{"compound": "La3AlTiTe7", "space_group": "P63", "method": "r²SCAN", "bulk modulus K [GPa]": 38}
{"compound": "Sr3Mg2CdZn3Sb6", "space_group": "P31m, no. 157", "method": "r²SCAN", "bulk modulus K [GPa]": 44}
{"compound": "Cs2NaErF6 double perovskite", "method": "r²SCAN", "bulk modulus K [GPa]": 39}
{"compound": "Ti5SiSb2", "space_group": "I4/mcm", "method": "r²SCAN", "bulk modulus K [GPa]": 131}
{"compound": "LiVS2", "space_group": "C2/m, no. 12", "method": "r2SCAN+rVV10", "bulk modulus K [GPa]": 70}
{"compound": "AgScV2Te4", "space_group": "Pmna, no. 53", "method": "r²SCAN", "bulk modulus K [GPa]": 64}
{"compound": "CoAl(BO3)2", "space_group": "P2_1/c, no. 14", "method": "r²SCAN", "bulk modulus K [GPa]": 234}
{"compound": "Ti3TaFe8AlSi3", "space_group": "Pm-3m, no. 221", "method": "r²SCAN", "bulk modulus K [GPa]": 245}
{"compound": "Sr2Ni2Cu", "space_group": "P-3m1", "method": "r²SCAN", "bulk modulus K [GPa]": 38}
{"compound": "LuMnGa", "space_group": "Pnma, no. 62", "method": "r²SCAN", "bulk modulus K [GPa]": 79}
{"compound": "Ba2Au3Ga5", "space_group": "Ibam, no. 72", "method": "r²SCAN", "bulk modulus K [GPa]": 66}
{"compound": "MgCdP4", "space_group": "F222, no. 22", "method": "r²SCAN", "bulk modulus K [GPa]": 51}
{"compound": "Mo2P4O15", "space_group": "P2_1, no. 4", "method": "r2SCAN+U", "bulk modulus K [GPa]": 40}
{"compound": "CdSc2O4", "space_group": "Fd-3m, no. 227", "method": "r²SCAN", "bulk modulus K [GPa]": 156}
{"compound": "MnNbO4", "space_group": "P-1", "method": "r2SCAN+U", "bulk modulus K [GPa]": 162}
{"compound": "Zn3TeS2", "space_group": "Cmc2_1, no. 36", "method": "r2SCAN+rVV10", "bulk modulus K [GPa]": 69}
{"compound": "La2TiNbO3N3", "space_group": "Pm, no. 6", "method": "r²SCAN", "bulk modulus K [GPa]": 165}
{"compound": "GaSiAsSe", "space_group": "R3m, no. 160", "method": "r2SCAN+rVV10", "bulk modulus K [GPa]": 35}
{"compound": "SrCa4Se3", "space_group": "I4mm, no. 107", "method": "GGA-PBEsol", "bulk modulus K [GPa]": 34}
{"compound": "Ir7PtBi6Sb3S7", "space_group": "R3, no. 146", "method": "r2SCAN+rVV10", "bulk modulus K [GPa]": 140}
{"compound": "B2O3", "space_group": "Pbca, no. 61", "measured": "B2O3 (amorphous, glass): bulk modulus = 14.2 GPa (ultrasonic)", "method": "r²SCAN", "bulk modulus K [GPa]": 235}
{"compound": "Zr3RhIr2In3", "space_group": "P-62m, no. 189", "method": "r²SCAN", "bulk modulus K [GPa]": 157}
{"compound": "TaSb3O8", "space_group": "P-1, no. 2", "method": "r2SCAN+rVV10", "bulk modulus K [GPa]": 93}
{"compound": "Hg4ZnAs2Br4", "space_group": "I-4, no. 82", "method": "r2SCAN+rVV10", "bulk modulus K [GPa]": 21}